Calculated properties

RuPd3P5 (Pc)
functional: r²SCAN+rVV10
mass per unit volume: 6.79 g/cm³
signed distance to the hull of all other phases (positive above): 98 meV/atom
cohesive energy: 4.67 eV/atom
electronic DOS g(EF): 0.21 per eV per atom

Ti5NiMg2N8 (C2/m)
functional: r2SCAN
mass per unit volume: 4.73 g/cm³
signed distance to the hull of all other phases (positive above): 42 meV/atom
cohesive energy: 5.85 eV/atom
electronic DOS g(EF): 0.19 per eV per atom

NiSiO4 (Cm)
functional: r²SCAN+U
largest site-resolved magnetic moment: 1.68 μB
magnetic polarization J: 0.13 T
energy of the lowest non-ferromagnetic order relative to the ferromagnetic state: -35 meV per magnetic atom

IrMnSi (Pnma)
functional: r2SCAN
shear modulus G: 92 GPa
Young's modulus: 235 GPa

Ru2AlNa3Si2O12 (I41/acd)
functional: HSE06
computed Eg^dir: 2.32 eV

Cu2CdSiSeS3 (Cm)
functional: r2SCAN
bulk modulus K: 78 GPa

CdNdFrPo3 (Cmcm), (130) slab
functional: r²SCAN+rVV10
specific surface energy: 0.35 J m-2

NiSO3·5H2O (P1)
functional: HSE06
computed electronic band gap: 5.10 eV

AuMg (Pnma)
functional: r2SCAN
net magnetization: 0.00 μB/atom

KFeO2 (Pna21), (110) surface
functional: r²SCAN+U
specific surface energy: 0.89 J m-2

Ba3Ca2B3O9Cl (C2221)
functional: r2SCAN
net magnetization: 0.00 μB/atom

RuCrTe3 (P2/c)
functional: r²SCAN+rVV10
remark: the magnetic order is undecided
largest site-resolved magnetic moment: 3.13 μB
magnetic polarization J: 0.31 T
magnitude of the spin polarisation of the Fermi-level density of states: 45 %
energy of the lowest non-ferromagnetic order relative to the ferromagnetic state: 0.0 meV per magnetic atom

ZnCdS2 (Pmc21)
functional: HSE06
mean atomic volume: 22.6 Å3/atom

PdNi3Cr3 (Cmcm)
functional: r2SCAN
formation energy from the elements: -0.01 eV/atom

Nb5Si2 (C2/m)
functional: r2SCAN
mass per unit volume: 7.43 g/cm³
signed distance to the hull of all other phases (positive above): 51 meV/atom
cohesive energy: 6.44 eV/atom
electronic DOS g(EF): 0.68 per eV per atom

Co9Si (R-3m), u: 7.9, double counting: fixed, bands: pbesol, kelvin: 600
functional: PBEsol+DMFT at 600 K with U = 7.9 eV and a fixed double counting
share of the density of states projected onto magnetic ions at the poorer gap edge in dynamical mean-field theory (0 if there is no gap or a wide band sets it): 0.00 %